Compound, Symmetry, Case, Functional, Remark, Result
KNaLaNbO5, P4/nmm, sodium vacancy defect (Vac_Na), HSE06, -, transition level above valence band (+3/+2) 0.82 eV; transition level below conduction band (+3/+2) 4.24 eV
celestine (SrSO4), Pnma, "lithium dopant on a strontium site (Li_Sr), in the growth limit that most favours this defect", r2SCAN with HSE06 band edges, further charges may be stable, formation energy with Fermi level at valence band top (charge 0) 1.60 eV; formation energy with Fermi level at valence band top (charge -1) 3.26 eV
MgSn2O3, Pnma, "(001) surface, ending in O over MgSn, from the bulk band edges", r2SCAN, -, ionization energy 4.38 eV
Y3Mg3IrPdCu, P-6, "(11-20)-oriented surface, outermost layer Mg, subsurface Y", r2SCAN, -, work function 3.12 eV
w-AlN, -, silicon-hafnium pair (Si_Al–Hf_Al), r2SCAN, -, "lowest energy found relative to the nearest pair (charge +2, 4.37 Å apart) -0.12 eV"
La2ZnO4, Pnma, "neutral zinc vacancy defect (Vac_Zn), Zn-rich regime", r2SCAN, -, formation energy 4.67 eV
MgGeN2, I-42d, nitrogen vacancy defect (Vac_N), DD-RSH-CAM, -, transition level above valence band (0/-1) 3.90 eV; transition level below conduction band (0/-1) 0.72 eV
Ba4Hf3O10, I4/mmm, "native oxygen interstitial (O_i), in the growth limit that most favours this defect", r2SCAN with HSE06 band edges, -, formation energy with Fermi level at valence band top (charge +2) 1.68 eV; formation energy with Fermi level at valence band top (charge +1) 2.43 eV; formation energy with Fermi level at valence band top (charge 0) 1.62 eV; formation energy with Fermi level at valence band top (charge -1) 4.51 eV; formation energy with Fermi level at valence band top (charge -2) 6.51 eV
Ta2PdS6, C2/m, "(20-1)-oriented surface, outermost layer S, subsurface 2 S", r2SCAN+rVV10, -, outer atoms move out from slab middle (S) 0.02 Å
Sr3Mg2Cu2As4, P-3m1, "(0001)-oriented surface, outermost layer Mg, subsurface As", r2SCAN, -, surface energy 0.71 J/m²
CaAl2Si2-type BaMg2As2, P-3m1, -, r2SCAN+rVV10, -, formation energy -1.15 eV per atom
ZnGeO3 ilmenite, -, "(10-11)-oriented surface, outermost layer O, subsurface Ge, from the bulk band edges", HSE06, -, electron affinity 4.75 eV
Na3YBr6, P2_1/c, "(10-1)-oriented surface, outermost layer Br, subsurface Br, Br and Na, from the bulk band edges", r2SCAN+rVV10, -, ionization energy 7.59 eV
low quartz (SiO2), -, lithium-vacancy pair (Li_i–Vac_Si), r2SCAN, v_Si(-3) may not be converged, binding energy (positive if they attract) (v_Si(-3) + Li_i(+1) → v_Si–Li_i(-2)) 5.20 eV
K2AlF5, P4/mmm, "(101)-oriented surface, outermost layer 2 F, subsurface KAl, from the bulk band edges", HSE06, -, ionization energy 9.65 eV
BeB12C2, R-3m, "(10-14)-oriented surface, outermost layer a half-occupied layer of Be, subsurface 3 B, from the bulk band edges", r2SCAN, -, ionization energy 5.29 eV